Simulation summary

amorphous SiOₓ with x = 1.75 (modelled as Si40O70), one NH3 molecule, at one cell's bottleneck, in a ring of 10 Si and 9 O atoms, centred 1.86 Å from the nearest atom of the undisturbed glass, closest contact H to O 2.09 Å
functional: r2SCAN+rVV10
remark: not checked against measurements; the glass is a bond-switching model; a lower path may be missing
percolation barrier for permeation through the glass, measured from the free gas: 0.49 eV
energy barrier for diffusion along the easiest path through the glass (highest point minus lowest-energy site): 1.23 eV
ZPE correction to the permeation barrier: 0.13 eV

amorphous oxide of Ga and Zn in the atomic ratio 2:1, Zn atom (bonded to 4 O; 3.76 Å from the defect) at an O vacancy holding one H (charge +1; as H on metal; the missing O was bonded to 2 Ga and 1 Zn; nearest metals Ga at 1.9 Å, Zn at 2.0 Å, Ga at 2.5 Å, Ga at 2.5 Å and Zn at 3.5 Å)
functional: r2SCAN
remark: not checked against measurements; a learned potential made the glass; includes a lasting rearrangement of the glass; without the cell's charged background, about 0.2 eV higher per unit of positive charge; with the core hole its sign may differ
initial-state zinc 1s core-electron binding energy minus its mean value in the film without defects: -0.17 eV
initial-state ΔBE(Zn 1s) vs. the same atom without the defect: -0.01 eV

an adlayer of atomic F on Al-terminated NiAl(100), 1.0 nm² cell
functional: optB88-vdW//rev-vdW-DF2
remark: not checked against measurements; may be far too high, as forms that rebuild the surface were set aside
average formation energy per adsorbed species at 20.1 per square nanometre, relative to F2 in the gas phase: -4.44 eV

cubic Y2O3 (Ia-3), Zr on Y's site next to Zr on Y's site, charge -1, spin 1/2, on the Y site with 6 O at a mean 2.28 Å and the Y site with 6 O at a mean 2.28 Å, about C1 symmetry, nucleus: O with 4 Y at 2.23 to 2.31 Å, 4.07 Å from the atom with the most spin
functional: DD-PBE0 on HSE06 geometries
¹⁷O hyperfine coupling (A_xx + A_yy + A_zz)/3: -8.51 MHz
¹⁷O dipolar hyperfine coupling T (A∥ = a_iso + 2T): -2.08 MHz
oxygen-17 quadrupole coupling constant (QCC): -0.83 MHz
local spin population from Voronoi analysis: 0.038 electrons

hydrogen-terminated silicon (100)-(2×1) with one hydrogen atom at each end of every dimer, band of the bend of CH bonded to two C and Si (mixed with the C-C stretch of CH bonded to two C; the 2nd highest in wavenumber of 3 such; one mode per cell) at the reacting site after the step Si-H* + CoCp2 → Si-C5H5* + CoH(C5H5), 1.2 nm² cell
functional: rev-vdW-DF2
remark: the product may have lower forms
harm. freq.: 978 cm^-1

bare θ-TaN(0001), ending in Ta, ordered monolayer of the carboxylic acid C19H38O2 (R-COOH → RCOO* + ½ H2, R = octadecyl), 5.38 molecules per nm², 2 per cell
functional: optB88-vdW on rev-vdW-DF2 geometries
remark: not checked against measurements; noisy by about 0.05 eV
substrate work function before coating: 5.26 eV

O-vacancy defect close to the Al2O3 (amorphous)/ZnO(11-20) heterointerface, 5.3 Å into the amorphous Al2O3 from interface 2, at a site bonded to 3 Al
functional: HISS
remark: one site in one model; one charge is only metastable; a nearby site is lower; a lower state of another sort isn't counted; not converged with the cell's size; a lower structure may be missing; the same calculation in HSE06 missed its lab check
Fermi level position above the ZnO VBM where the stable charge state changes between +2 and +1: 5.12 eV
Fermi level position above the ZnO VBM where the stable charge state changes between +2 and 0: 4.11 eV

monoclinic ZrO2 (P2_1/c), magnesium–silicon defect pair (Mg_Zr–Si_Zr), charge -1, spin 1/2, about C1 symmetry, nucleus: Zr with 7 O at 2.04 to 2.30 Å, 2.15 Å from the atom with the most spin
functional: HSE06
remark: this charge is never the stable one; the isotropic part is numerically unsure by about 3 MHz; the isotropic part lacks core polarization
⁹¹Zr hyperfine interaction tensor eigenvalue closest to zero: 7.64 MHz
A(⁹¹Zr) principal value (middle in magnitude): 8.83 MHz
A(⁹¹Zr) principal value (largest in magnitude): 9.90 MHz

gas-phase reaction Cu(hfac)(PH3) → Cu(hfac) + PH3, hfac: hexafluoroacetylacetonato
functional: a collision-limit estimate on PBE0-D3(BJ)
remark: not checked against measurements
log₁₀ of the upper-bound high-pressure-limit rate coefficient in s⁻¹ at 200 °C: 0.3
log₁₀ of the upper-bound high-pressure-limit rate coefficient in s⁻¹ at 300 °C: 3.3
log₁₀ of the upper-bound high-pressure-limit rate coefficient in s⁻¹ at 400 °C: 5.3

diamond-cubic Ge (Fd-3m), vacancy–fluorine defect pair (V_Ge–F_i), at the measured lattice, charge -1, spin 1, about Cs symmetry, nucleus: Ge with 4 Ge at 2.45 to 2.48 Å, 6.68 Å from the atom with the most spin, mean of 2 alike
functional: HSE06
remark: the ground state is unsure; probably depends on the cell's size
local spin population from Voronoi analysis: 0.024 electrons
s-orbital spin population in the atom's PAW sphere: 0.004 electrons
p-orbital spin population in the atom's PAW sphere: 0.009 electrons
d-orbital spin population in the atom's PAW sphere: 0.001 electrons

hydroxylated anatase TiO2(001), with 4.7 terminal OH per nm², reaction O-H* + O-TiBr3* → (O)2TiBr2* + HBr (later ligand exchange; following O-H* + TiBr4 → O-TiBr3* + HBr; the grafted Ti is bonded to one O and one OH of the surface), 1.28 nm² cell
functional: r2SCAN+rVV10
Bader partial charge of the reacting oxygen atom at the transition state: -1.20 e
Bader partial charge of the reacting hydrogen atom at the transition state: 0.53 e
Bader partial charge of the reacting titanium atom at the transition state: 2.10 e
Bader partial charge of the reacting bromine atom at the transition state: -0.60 e

surface-fluorinated monoclinic HfO2(001) bearing 7.6 bridging fluorine atoms per square nanometer, Hf atom (bonded to 4 N, and to O and F of the surface) of intact adsorbed Hf(NMe2)4, coverage 0.95 per nm²
functional: r2SCAN on r2SCAN+rVV10 geometries
remark: one of several forms of this termination; the surface is metastable, as it has a lower form
ground-state Bader charge of Hf: 2.46 e
net Bader charge of the core-ionized hafnium atom, core-hole charge included: 2.49 e
number of electrons gained by the adsorbate on core-hole formation from Bader analysis, which overestimates the charge transfer: 0.24

Al3Ru2 (I4/mmm), bound P–vacancy pair, with the vacancy on the Ru site,, P next to 4 Ru and 5 Al, one Al atom moved from its own site to a site of Ru
functional: r2SCAN
P vibrational energy ħω (lowest of three modes, frozen host lattice): 40 meV
P LVM energy (middle of 3 modes, fixed host): 40 meV
highest P vibrational frequency ħω in the rigid-lattice approximation: 41 meV

H_i near the Al2SiO5/GaN(0001) interface, 2.8 Å into the amorphous Al2SiO5 from interface 2, the N face, (000-1), of GaN against Al2SiO5, bonded to 1 O at charge +1, bonded to 1 Al at charge -1
functional: HSE06
remark: one site in one model; one charge is only metastable; its depth differs with its charge; this method missed its lab check
(+1/-1) charge transition level above the a-Al2SiO5 VBM: 4.47 eV
conduction band minimum of amorphous Al2SiO5 minus the (+1/-1) charge transition level: 1.25 eV

4-layer GaSe in the AbbA-BccB-AbbA-BaaB stacking order, sites lettered from the bottom, anions in capitals
functional: r2SCAN+rVV10
remark: not checked against measurements
E_b per interface: 15.02 meV Å⁻²
ΔV (top vacuum − bottom vacuum): -0.7 mV
perpendicular 2D polarization P_⊥ (positive from bottom to top): -0.006 pC/m

Ti_Mo at the coincidence interface of tetragonal MoSi2(110) with 3C-SiC(111) terminated by Si, one solute atom per 0.71 nm², matched at 4:9 surface cells, rotated by 0.1°, SiC strained by -2% and -2.3%
functional: r2SCAN
remark: not checked against measurements; an idealized interface, with no sites tried inside the SiC
ΔE_seg for the lowest-energy segregation site, bulk MoSi2 substitutional reference (negative = attractive): -0.91 eV

the reaction HCOOH* → HCO* + OH* on Mo(110) precovered with 2.7 CH2CHCH2 per nm², 1.12 nm² cell
functional: rev-vdW-DF2
remark: this method missed its lab check on clean surfaces' barriers; any barrier to entering the layer is left out
TS energy vs. gas-phase reactant: -1.19 eV

protonolysis reaction TaCl4I(g) + HI(g) → TaCl3I2(g) + HCl(g)
functional: transition-state theory with Eckart tunneling on PW6B95-D3(BJ)//ωB97X-D3(BJ)
remark: the same calculation in ωB97M-V missed its lab check on rates
log₁₀[k_∞(100 °C)/(cm³ molec⁻¹ s⁻¹)]: -17.1
log₁₀[k_∞(200 °C)/(cm³ molec⁻¹ s⁻¹)]: -16.4
log₁₀[k_∞(300 °C)/(cm³ molec⁻¹ s⁻¹)]: -15.9
log₁₀[k_∞(400 °C)/(cm³ molec⁻¹ s⁻¹)]: -15.5

ZnGaInO4 (P2/m), lithium–nitrogen defect pair (Li_Zn–N_O), with its cations ordered, on the O site with 2 Ga + 2 Zn neighbours at a mean 1.99 Å, net spin 1 μB at charge +3 and 2 μB at charge +2, in a metastable form at charge +2
functional: DD-r2SCAN
remark: one charge is never the lowest (negative U); such barriers missed their lab check, and real ones can be far lower
ΔE_b for hole capture, q = +2 (classical, from potential energy curves along the configuration coordinate): 0.43 eV

amorphous indium gallium zinc oxide with an atomic ratio of In:Ga:Zn = 2:1:2, Ga atom (bonded to 4 O; 2.80 Å from the defect) at an O vacancy (charge +2; the missing O was bonded to 1 In, 1 Ga and 1 Zn; nearest metals Zn at 2.7 Å, Zn at 2.7 Å, Ga at 2.8 Å, In at 3.1 Å and Ga at 3.6 Å)
functional: r2SCAN
remark: such values missed their lab check; a learned potential made the glass; includes a lasting rearrangement of the glass; the sign means little, as η is near 1
C_Q (e²qQ/h) of ⁷¹Ga: -25.5 MHz
electric field gradient asymmetry parameter: 0.94

ordered Ga0.25Al0.75P (P-43m), nickel incorporated on the gallium sublattice (Ni_Ga), an ordered alloy
functional: r2SCAN
number of unpaired electrons per defect of charge 0: 3
number of unpaired electrons per defect of charge -1: 2
number of unpaired electrons per defect of charge -2: 1
m_loc(Ni), q = 0, PAW-sphere projection: 1.34 μB
m_loc(Ni), q = -1, PAW-sphere projection: 1.22 μB
m_loc(Ni), q = -2, PAW-sphere projection: 0.74 μB

amorphous In-Ga-Zn oxide (In:Ga:Zn = 2:1:3), O atom (neighbours Zn at 1.98 Å (which has 4 O), Ga at 2.05 Å (4 O), In at 2.12 Å (6 O), Zn at 2.13 Å (5 O); 2.41 Å from the defect) at interstitial H (charge -1; as H on metal; nearest metals Ga at 1.6 Å, In at 1.9 Å, Zn at 2.7 Å, Zn at 3.0 Å and Ga at 3.2 Å)
functional: r2SCAN
remark: not checked against measurements; a learned potential made the glass; usually not the lowest form at this charge; without the cell's charged background, about 0.2 eV higher per unit of positive charge; with the core hole its sign may differ
initial-state oxygen 1s core-electron binding energy minus its mean value in the film without defects: -0.66 eV
initial-state ΔBE(O 1s) vs. the same atom without the defect: -0.97 eV

corundum (Al2O3), fluorine–gallium defect pair (F_O–Ga_Al), charge 0, spin 1/2, about C1 symmetry, nucleus: Al with 6 O at 1.82 to 1.99 Å, 3.62 Å from the atom with the most spin
functional: PBEsol on HSE06 geometries
remark: this charge is never the stable one; the isotropic part lacks core polarization
²⁷Al Fermi contact coupling A_iso: 16.5 MHz
²⁷Al anisotropic hyperfine constant b (A∥ = a + 2b): 0.76 MHz

Ag (Fm-3m), substitutional Cu solute on the Ag site at a coherent (111) twin boundary
functional: r2SCAN (VASP)
relaxation volume at a bulk-like site far from the fault plane: -10.6 Å³